Simulation summary

CsNpI4 (C2/c) / r2SCAN+U / mean energy of the filled iodine 5p states measured from the valence band edge -1.68 eV
Tl2Ag2TiS4 (P42/mcm) / r2SCAN+rVV10 / mean energy of the filled titanium 3d states measured from the valence band edge -2.69 eV / S 3p orbital occupancy per atom 4.7 / mean energy of the filled sulfur 3p states measured from the valence band edge -2.76 eV
BaGaSbS4 (P21/m) / r2SCAN+rVV10 / mean energy of the filled antimony 5s states measured from the valence band edge -7.98 eV / Sb 5p orbital occupancy per atom 2.3 / S 3p orbital occupancy per atom 4.8 / mean energy of the filled sulfur 3p states measured from the valence band edge -2.00 eV
CsTaVS5 (P-1) / r2SCAN+rVV10 / mean energy of the filled sulfur 3p states measured from the valence band edge -2.92 eV
Cs2AgNp3S8 (P1) / r2SCAN+rVV10 / mean energy of the filled neptunium 5f states measured from the valence band edge -1.12 eV / S 3p orbital occupancy per atom 4.5 / mean energy of the filled sulfur 3p states measured from the valence band edge -2.37 eV
PbAc2I2 (R-3m) / r2SCAN+rVV10 / mean energy of the filled actinium 5f states measured from the valence band edge -2.18 eV / I 5p orbital occupancy per atom 5.2 / mean energy of the filled iodine 5p states measured from the valence band edge -3.59 eV
monoclinic K2TeCl6 / r2SCAN+rVV10 / mean energy of the filled chlorine 3p states measured from the valence band edge -2.08 eV
KCmSe2 (R-3m) / r2SCAN+rVV10 / mean energy of the filled selenium 4p states measured from the valence band edge -1.52 eV
Rb3PaSn2Te6 (C2/m) / r2SCAN+rVV10 / mean energy of the filled tin 5s states measured from the valence band edge -5.51 eV / Sn 5p orbital occupancy per atom 1.8 / Te 5s orbital occupancy per atom 1.7 / mean energy of the filled tellurium 5s states measured from the valence band edge -10.44 eV / Te 5p orbital occupancy per atom 4.6 / mean energy of the filled tellurium 5p states measured from the valence band edge -1.90 eV
Cs3Sc2PuTe6 (C2/m) / r2SCAN+rVV10 / mean energy of the filled plutonium 5f states measured from the valence band edge -0.67 eV / Te 5s orbital occupancy per atom 1.7 / mean energy of the filled tellurium 5s states measured from the valence band edge -10.51 eV / Te 5p orbital occupancy per atom 4.8 / mean energy of the filled tellurium 5p states measured from the valence band edge -1.99 eV
Na2MnNpCl8 (P2/m) / r2SCAN+U / mean energy of the filled chlorine 3p states measured from the valence band edge -2.28 eV
CsBiMn2I8 (R-3) / r2SCAN+U+rVV10 / mean energy of the filled manganese 3d states measured from the valence band edge -3.79 eV / I 5p orbital occupancy per atom 5.5 / mean energy of the filled iodine 5p states measured from the valence band edge -1.65 eV
PbY2Si2S8 (Cc) / DFT (r2SCAN) / mean energy of the filled sulfur 3p states measured from the valence band edge -2.25 eV
K2ThBr6 (P21/c) / r2SCAN+rVV10 / mean energy of the filled bromine 4p states measured from the valence band edge -0.92 eV
PaI4Cl (I4/m) / r2SCAN+rVV10 / mean energy of the filled chlorine 3p states measured from the valence band edge -3.75 eV
defect chalcopyrite CdGa2Te4 (I-4) / r2SCAN+rVV10 / mean energy of the filled tellurium 5s states measured from the valence band edge -10.79 eV / Te 5p orbital occupancy per atom 4.4 / mean energy of the filled tellurium 5p states measured from the valence band edge -2.20 eV
Cs3Pb2I7 (I4/mmm) / r2SCAN+rVV10 / mean energy of the filled iodine 5p states measured from the valence band edge -1.64 eV
Ba2SnSb2 (Cmc21) / r2SCAN+rVV10 / mean energy of the filled antimony 5s states measured from the valence band edge -8.89 eV / Sb 5p orbital occupancy per atom 4.3 / mean energy of the filled antimony 5p states measured from the valence band edge -1.95 eV
K2InGaBr4 (P2/m) / r2SCAN+rVV10 / mean energy of the filled gallium 4s states measured from the valence band edge -3.25 eV / Ga 4p orbital occupancy per atom 0.8 / Br 4p orbital occupancy per atom 5.5 / mean energy of the filled bromine 4p states measured from the valence band edge -2.18 eV
LaAs2 (Cc) / DFT (r2SCAN) / mean energy of the filled arsenic 4p states measured from the valence band edge -2.32 eV
Zn2Si2As3P (C2) / DFT (r2SCAN) / mean energy of the filled arsenic 4p states measured from the valence band edge -3.05 eV / P 3p orbital occupancy per atom 4.1 / mean energy of the filled phosphorus 3p states measured from the valence band edge -3.46 eV
Cs2GaTiCl6 (Immm) / r2SCAN+U+rVV10 / mean energy of the filled titanium 3d states measured from the valence band edge -2.42 eV / Cl 3p orbital occupancy per atom 5.6 / mean energy of the filled chlorine 3p states measured from the valence band edge -3.02 eV
GeV4S8 (I-4m2) / DFT (r2SCAN) / mean energy of the filled sulfur 3p states measured from the valence band edge -3.53 eV
Tl2MnZr2Te6 (C2/m) / r2SCAN+rVV10 / mean energy of the filled zirconium 4d states measured from the valence band edge -2.84 eV / Te 5s orbital occupancy per atom 1.8 / mean energy of the filled tellurium 5s states measured from the valence band edge -11.11 eV / Te 5p orbital occupancy per atom 4.5 / mean energy of the filled tellurium 5p states measured from the valence band edge -2.62 eV
Na3BiSc2Te6 (C2/m) / r2SCAN+rVV10 / mean energy of the filled tellurium 5s states measured from the valence band edge -10.29 eV / Te 5p orbital occupancy per atom 4.8 / mean energy of the filled tellurium 5p states measured from the valence band edge -1.82 eV
BaTe4Cl6 (P-1) / r2SCAN+rVV10 / mean energy of the filled chlorine 3p states measured from the valence band edge -2.39 eV
K2Cr2TiS6 (C2/m) / DFT (r2SCAN) / mean energy of the filled sulfur 3p states measured from the valence band edge -2.63 eV
La3ZnGaSe7 (P63) / r2SCAN+rVV10 / mean energy of the filled gallium 4s states measured from the valence band edge -7.21 eV / Ga 4p orbital occupancy per atom 1.8 / Se 4p orbital occupancy per atom 4.7 / mean energy of the filled selenium 4p states measured from the valence band edge -2.14 eV
Cs2WI2Cl4 (I4/mmm) / r2SCAN+U+rVV10 / mean energy of the filled chlorine 3p states measured from the valence band edge -2.85 eV
K2NaUBr6 (P21/c) / r2SCAN+U / mean energy of the filled bromine 4p states measured from the valence band edge -3.29 eV
CeHSe (P63/mmc) / DFT (r2SCAN) / mean energy of the filled selenium 4p states measured from the valence band edge -3.23 eV
Cd3In2S6 (R3) / r2SCAN+rVV10 / mean energy of the filled sulfur 3p states measured from the valence band edge -2.06 eV